crystal & case & theory & remark & result \\
\hline
reaction Mo((CH3)3CN)2(N(CH3)2)2* → Mo((CH3)3CN)2(CH3NCH2)(N(CH3)2)* + H* on Si-terminated tetragonal MoSi2(112) precovered with 1.8 (CH3)3CN per nm² & slab cell with a surface area of 1.65 nm² & harmonic transition-state theory on optB88-vdW//rev-vdW-DF2 & the same calculation in rev-vdW-DF2 missed its lab check on clean surfaces' barriers; the barrier may be far too high, as the path may not begin at the reactant's lowest pose; the surface itself rearranges; only an estimate, as no saddle converged; may be too fast, as any rise to the separated fragments isn't counted & log10 of the reaction probability per collision from the gas (300 °C, if the layer doesn't block it) -4.3 \\
amorphous phase of In-Ga-Zn-O with 1:2:1 cation stoichiometry & O atom (bonded to 1 Ga and 3 Zn; 3.15 Å from the defect) at an O vacancy (charge +2; the missing O was bonded to 2 Ga and 1 Zn; nearest metals Ga at 1.9 Å, Zn at 2.3 Å, Ga at 2.6 Å, Zn at 3.2 Å and Zn at 3.2 Å) & r2SCAN meta-GGA & such values missed their lab check; a learned potential made the glass; the sign means little, as η is near 1 & quadrupole coupling C_Q of ¹⁷O -2.69 MHz; field-gradient asymmetry η 0.91 \\
bilayer of SnSSe (Se-Sn-S from the bottom) on ZrSe$_{2}$ in AbC BaC stacking & stacking written from the bottom layer up, anion sites capitalized, lattice mismatch fully accommodated by strain & HSE06-D3(BJ) on r2SCAN+rVV10 geometries & not checked against measurements; sensitive to the layer spacing, which this method didn't relax & energy relative to AbC AcB stacking 24.53 meV per unit cell \\
non-crystalline In-Ga oxide of metal composition In:Ga = 1:2 & O atom (bonded to 1 In and 2 Ga; 3.98 Å from the defect) at interstitial H (charge +1; as a hydroxyl; nearest metals Ga at 2.6 Å, Ga at 2.6 Å, Ga at 2.7 Å, Ga at 3.1 Å and In at 3.3 Å) & LAK on r2SCAN geometries & such values missed their lab check; a learned potential made the glass; includes a lasting rearrangement of the glass & quadrupole coupling C_Q of ¹⁷O 3.04 MHz \\